Simulation summary

r2SCAN+rVV10 predicts that RaPtH₃ (No. 139) has a volume of 14.4 Å³ per atom. r2SCAN meta-GGA predicts that Pd₂Ga₂O₇ (No. 12) has a density of 6.07 g/cm³, an energy above competing phases of 12 meV/atom and a cohesive energy of 4.25 eV/atom. r2SCAN meta-GGA gives Ni₂GeO₄ (No. 227) (temperature: 300) (remark: without scattering by spins) a lattice thermal conductivity in its best direction at 300 K by the Boltzmann equation in r2SCAN of 34.32 W/(m K), a mean lattice thermal conductivity with one isotope of each element at 300 K by the Boltzmann equation in r2SCAN of 35.48 W/(m K), a lattice thermal conductivity along a at 300 K by the Boltzmann equation in r2SCAN of 34.32 W/(m K), a lattice thermal conductivity along b at 300 K by the Boltzmann equation in r2SCAN of 34.32 W/(m K) and a lattice thermal conductivity along c at 300 K by the Boltzmann equation in r2SCAN of 34.32 W/(m K). HSE06 hybrid DFT predicts that rutile TiO₂ (remark: without LO-TO splitting) has a highest zone-center phonon of 828 cm⁻¹. When it is measured, the highest zone-centre phonon is 826 cm⁻¹ (rutile, B2g, highest Raman-active mode). r2SCAN+U predicts that LaCr₃O₆ (No. 63) has a formation energy of -2.74 eV per atom. r2SCAN+rVV10 predicts that BaSrAuP (No. 216) has a magnetic moment of 0.00 μB per atom. HSE06 hybrid DFT predicts that Ga₃Al₅O₁₂ (No. 148) (no spin) has a formation energy of -2.68 eV per atom. r2SCAN+rVV10 gives the (152) surface of Ga2GeSbAs (Imm2) a surface energy of 0.84 J/m². r2SCAN+rVV10 gives Cs₂BaCdBi₂ (No. 26) a volume of 40.9 Å³ per atom. AMSET without the carriers' screening of phonons (r2SCAN's bands fitted to HSE06's, with spin-orbit coupling) predicts that Cu3AgSnP10 (R3m) (temperature: 600, bands: hse06, carriers: electrons, doping: 19) has a mobility of electrons at 600 K by AMSET of 249 cm²/(V s), a mobility of electrons at 600 K by AMSET along the second-best axis of 273 cm²/(V s), a share of polar phonons in the pure crystal's scattering of electrons at 600 K of 93 %, a rate at which polar phonons scatter electrons in the pure crystal at 600 K of 22.8 per ps, a mobility with 10¹⁹ electrons per cm³ at 600 K by AMSET of 171 cm²/(V s) and a conductivity with 10¹⁹ electrons per cm³ at 600 K by AMSET of 274 S/cm. r2SCANh predicts that BaCu2O4 (I41/a) has a volume of 13.2 Å³ per atom. r2SCAN, from the optical spectrum predicts that Ag2AlO2 (P-3m1) has a plasma energy of the free electrons of 3.37 eV.